* RbCu2(SO4)2(OH)·H2O (Cm): r2SCAN shifted to the HSE06 gap onset of direct absorption at 1 per μm 4.14 eV, calculated onset above band gap 0.01 eV, onset of direct absorption at 10 per μm 4.18 eV, direct absorption at 589 nm 0.00 per μm, efficiency of an ideal solar cell 0.5 μm thick by direct absorption 0.0 %
* Pt2Te2Se (R-3m): HSE06 calculated band gap with spin-orbit coupling 0.00 eV
* AgMn₂S₄ (Fd-3m): r2SCAN states at the Fermi level per eV per atom of its element (Ag 4d) 0.10, states at the Fermi level per eV per atom of its element (Mn 3d) 0.40, states at the Fermi level per eV per atom of its element (S 3p) 0.38
* Na2PtH6 (Fm-3m): r2SCAN mean Bader charge (Na) 0.87 e, mean Bader charge (Pt) -0.02 e, mean Bader charge (H) -0.29 e
* BaZnB₂O₅ (C2): r2SCAN elastic constant (C44) 13.6 GPa, elastic constant (C55) 28.7 GPa, elastic constant (C66) 33.1 GPa, elastic constant (C15) -23.4 GPa, elastic constant (C25) 1.5 GPa, elastic constant (C35) 1.0 GPa
* LaMg8Cu4 (I4/mmm): r2SCAN unscreened plasma energy of free electrons 4.12 eV, least unscreened plasma energy over polarisations 3.98 eV, lowest plasmon 11.49 eV, plasmonic quality −ε1/ε2 at 633 nm 0.75, sunlight absorbed by an opaque piece 27 %, daylight through a 10 nm film 26 %
* Ba2HOBr (P3m1): HSE06 calculated band gap 4.67 eV
* C₆H₁₈Cl₄N₂Pd (P-1): r2SCAN+rVV10 mean Bader charge (N) -1.12 e, mean Bader charge (H) 0.18 e, mean Bader charge (Pd) 0.68 e, mean Bader charge (C) 0.11 e, mean Bader charge (Cl) -0.57 e
* AmOCl (P4/nmm): r2SCAN bulk modulus 77 GPa
* Mn5VO8 (C2/m): HSE06 sizes of the largest moments within atomic spheres (Mn) 4.25 μB
* TmTi₂Ga₄ (I4/mmm): r2SCAN net moment without 4f moments 0.00 μB per formula unit
* Y₃Mg₂Pd₃ (P6₃/mcm): r2SCAN permittivity at 633 nm (ε1) -7.8, permittivity at 633 nm (ε2) 16
* Er₂Cu₂O₅ (Pna2₁): r2SCAN+U electrons per atom (filled shells, Er 5d) 1.2, band centre from the valence band top (filled shells, Er 5d) -3.22 eV, electrons per atom (filled shells, Cu 3d) 9.2, band centre from the valence band top (filled shells, Cu 3d) -3.47 eV, electrons per atom (filled shells, O 2p) 5.0, band centre from the valence band top (filled shells, O 2p) -2.58 eV
* Rb₃YAc₂O₆ (C2/m): HSE06 calculated least direct gap 4.49 eV, calculated band gap with spin-orbit coupling 4.26 eV, calculated least direct gap with spin-orbit coupling 4.36 eV
* AgInSe₂ (R-3m): r2SCAN interband ε2 (3 eV) 18, interband ε2 (5 eV) 8.3
* LaY₂Sn (Cmcm): r2SCAN field gradient Vzz (La) -0.33 ×10²¹ V/m², field gradient's asymmetry (La) 0.46, quadrupole coupling size (La) 1.66 MHz, highest NQR line (La) 0.347 MHz, field gradient Vzz (Sn) 2.62 ×10²¹ V/m², field gradient's asymmetry (Sn) 0.61
* Sc₂Al₃Ge (R-3m): r2SCAN mean interband ε2 from 800 to 2500 nm 37
* NbMo2 (I4/mmm): r2SCAN reflectance (450 nm) 60 %, reflectance (550 nm) 56 %, reflectance (633 nm) 58 %, reflectance (650 nm) 59 %
* Ca₂Pt₄InSn₃ (P-4m2): r2SCAN reflectance (450 nm) 49 %, reflectance (550 nm) 63 %, reflectance (633 nm) 61 %, reflectance (650 nm) 63 %
* Sr₅AgGa₂ (I4/mcm): r2SCAN bulk modulus 24 GPa
* Sc₅ZrAl₃ (P6₃/mcm): r2SCAN magnetisation 0.061 T, spin polarisation at Fermi level 42 %
* Na₃In(PO₄)₂ (P2₁/c): HSE06 calculated band gap 5.50 eV
* Rb₂Ga₃ (I4/mmm): r2SCAN energy above hull 0.0 meV/atom, cohesive energy 2.21 eV/atom, density 4.28 g/cm³
* YbAuZn (Pnma): r2SCAN states at Fermi level with spin-orbit coupling 1.20 per eV per atom